First-principles data

Formula & Symmetry & System & Functional & Result \\
\hline
Cu-Au-Ag-In compound CuAu$_2$AgIn & No. 156 & - & r2SCAN & N(E) within ~0.2 eV of E$_F$ 0.278 states/eV per atom \\
InGa$_4$As$_2$Sb$_3$ & No. 160 & - & rev-vdW-DF2 & N(E) within ~0.2 eV of E$_F$ 0.032 states/eV per atom \\
Cu2HgGeSe2Te2 & Fmm2 & +0.8% biaxial strain in the (010) plane & PBEsol & N(E) within ~0.2 eV of E$_F$ 0.110 states/eV per atom; elastic strain energy 1.033 meV atom⁻¹; avg. in-plane stress (+ = tension) 0.790 GPa \\
Ta-Cr compound TaCr$_2$ & No. 227 & - & LDA+SOC & N(E) within ~0.2 eV of E$_F$ 1.065 states/eV per atom \\
Ta-Tl compound Ta$_3$Tl & No. 123 & at a pressure of 1.5 GPa & r2SCAN & N(E) within ~0.2 eV of E$_F$ 0.493 states/eV per atom; average v$_F$ 4.191 10⁵ m/s \\
Y-Ag-Al compound Y$_4$AgAl$_3$ & No. 47 & - & r2SCAN & N(E) within ~0.2 eV of E$_F$ 0.583 states/eV per atom \\
W4MoC5 & P-6m2 & - & r2SCAN & N(E) within ~0.2 eV of E$_F$ 0.142 states/eV per atom \\
CeTeCl & P4/nmm & - & PBEsol+U & N(E) within ~0.2 eV of E$_F$ 1.748 states/eV per atom; electron spin polarization in an energy window around E$_F$ 99.68 %; maximum site-projected spin moment 0.989 μB \\